lead zirconium tin oxide Pb3ZrSn2O9 (space group Pmm2)
functional: r²SCAN
d_max from O to its first coordination shell: 2.198 Å

magnesium chromium molybdenum oxide Mg2CrMoO8 (space group Amm2)
functional: PBEsol
d_max from O to its first coordination shell: 1.792 Å